| compound | case | theory | remark | core-level In 3d binding-energy shift (relative to its element's mean in the defect-free film) [eV] |
|---|---|---|---|---|
| amorphous InGaZnO4 generated with a cooling rate of 3 K/ps | In atom (with a share of the trapped electrons; neighbours O at 2.14, 2.19, 2.26 and 2.43 Å; nearest metal Ga at 2.67 Å; 2.54 Å from the defect) at interstitial H (charge -1; as a hydroxyl; nearest metals Ga at 2.4 Å, In at 2.5 Å, Zn at 2.6 Å, In at 2.6 Å and Ga at 3.5 Å) | HSE06 ΔSCF on r2SCAN geometries | not checked against measurements; a learned potential made the glass; metals trap two of the electrons, and in HSE06 such forms are almost never as stable as charge +1; includes a lasting rearrangement of the glass; without the cell's charged background, about 0.2 eV higher per unit of positive charge | -0.15 |